At the r2SCAN+rVV10 level, the etch step SF6(g) → F (on 1 Si) + SF5 (near the surface, with no covalent bond to it), with the surface's N-Si and N-Si parted (SF6 breaking its S-F bond) on clean β-Si3N4(10-10) surface (cell area 1.32 nm²) shows a highest occupied orbital energy of the initial slab on the absolute vacuum scale of -5.13 eV, a slab conduction band minimum (CBM) including surface states, relative to vacuum, before reaction of -3.27 eV and a Δμ_z per cell (surface with adsorbed products − initial surface, z pointing out of the surface) of 0.06 e Å. At the r2SCAN+rVV10 level, the reaction O-H* + SiH3Cl → O-SiH3* + HCl (first ligand exchange) on α-cristobalite SiO2(101) at a hydroxyl coverage of 4.9 nm⁻² (one OH per silanol Si) (cell area 1.63 nm²) shows a top of the slab's occupied states referenced to vacuum before the step of -8.31 eV, a lowest unoccupied orbital energy of the unreacted slab on the vacuum scale of -1.59 eV and a change in outward dipole moment per cell from the initial surface to the transition state of -0.25 e Å. According to r2SCAN+rVV10, the etch step (*Si)3SiBr + MeOH(g) → (*Si)3Si(OCH3) + HBr(g) (MeOH replacing Br) on Si(111) surface with each topmost Si atom bonded to one Br atom (cell area 1.15 nm²) (remark: its k-points omit Γ, so the gap may be too wide) has a highest occupied orbital energy of the initial slab on the absolute vacuum scale of -5.68 eV, a slab conduction band minimum (CBM) including surface states, relative to vacuum, before reaction of -4.40 eV and a position of the slab's highest occupied electronic level after the step and loss of any gaseous product (vacuum level set to zero) of -5.49 eV.